DFT-LDA run on intermetallic LuCo [R3̄m] (remark: doubtful: it includes the strain energy of another functional's geometry) finished: relative total energy (Cmcm phase taken as zero) = 491.7 meV/atom
DFT-LDA run on intermetallic CuAl [P6̄m2] (remark: doubtful: it includes the strain energy of another functional's geometry) finished: relative total energy (Cmcm phase taken as zero) = 174.8 meV/atom
DFT (r2SCAN) run on NTe [Cmcm], started as P21/c (remark: doubtful: it includes the strain energy of another functional's geometry) finished: relative total energy (Cmcm phase taken as zero) = 0.36 meV/atom
RPA@PBEsol run on TiCoCu [I4mm] (remark: doubtful: it includes the strain energy of another functional's geometry) finished: relative total energy (Cmcm phase taken as zero) = 38.02 meV/atom